DFT results

With r²SCAN+rVV10, we obtain for the F6GeHg3O2 (10-11) surface (space group P-3m1) an electron affinity (semilocal DFT) of 5.89 eV and an ionization potential (semilocal DFT) of 8.16 eV.
Calculations on Ag2CdSSnTe3 (space group Cm) with r²SCAN+rVV10 yield a mean atomic volume of 31 Å3/atom.
With RPBE, we obtain for the BiTeTi3 (001) surface (space group P21/m) (slab: large) a RPBE E_ad(COOH) of -1.08 eV, a RPBE E_ad(HCOO) of -2.54 eV and an E_ads(COOH) − E_ads(HCOO) (RPBE) of 1.461 eV.
Calculations on Hf7ZrO16 (space group I-4m2) with r²SCAN yield a formation energy per atom of -3.7 eV/atom.
Calculations on Cu2S2Se2SnZn (space group Fmm2) with r²SCAN yield a mean atomic volume of 21 Å3/atom.
With r²SCAN+rVV10, we obtain for Al3BaIr (space group Imma) a magnetic moment per atom of 0.0 μ_B/atom.
With HSE, we obtain for GeS3Si (space group P21/c) a computed smallest valence-to-conduction band separation at the same k-point of 2.96 eV and a computed band gap including spin-orbit coupling of 2.94 eV.
With the study of doping limits (r²SCAN, against HSE06's band edges), we obtain for B2C2Mg (space group Pnnm) an upper limit of the Fermi level under n-type doping, measured down from the CBM of 0.15 eV, an E_F − E_V at the p-type doping limit of 0.11 eV and a lower of the two doping limits, each measured into the gap from its band edge of 0.11 eV.
With r²SCAN, we obtain for Eu5O12Ru2 (space group C2/m) an elongation of the equilibrium morphology of 1.17, a flatness of the equilibrium crystal shape of 1.1, a fraction of the Wulff shape covered by the predominant {hkl} family of 43 %, a ⟨γ⟩_Wulff of 1.078 J/m^2, a formation energy of a 5-nanometer particle of -2.412 eV/atom and a sphericity of the equilibrium crystal shape of 0.90.
With r²SCAN, we obtain for Y16Ru15SbO48 (space group P-1) a mean atomic volume of 12 Å3/atom.
With HSE, we obtain for In7O32OsV8 (space group C2/m) (remark: the magnetic order is undecided) a maximum local magnetic moment of 0.54 μ_B and a μ_0M_s of 0.02 T.
Calculations on the AgCs2F12In3 (0001) surface (space group R-3m) (atoms: as cut) with r²SCAN+rVV10 yield an ionization potential (semilocal DFT) of 5.10 eV and an electron affinity (semilocal DFT) of 2.60 eV.
Calculations on an As-on-S substitution (As_S) in AgBS2 (space group I-42d) with the study of a defect (r²SCAN, against HSE06's band edges) yield a defect formation energy (DFE) with E_F at the center of the band gap, under defect-favoring growth conditions of 1.29 eV.
Calculations on AlBaH5 (space group Pmn21) with r²SCAN yield an incompressibility of 26 GPa.
Calculations on BCu2InS4 (space group I-4) with r²SCAN yield a mean atomic volume of 17 Å3/atom.
Calculations on the C5Hf4Ti (001) surface (space group I4/m) with r²SCAN yield a vacuum work function of 4.2 eV.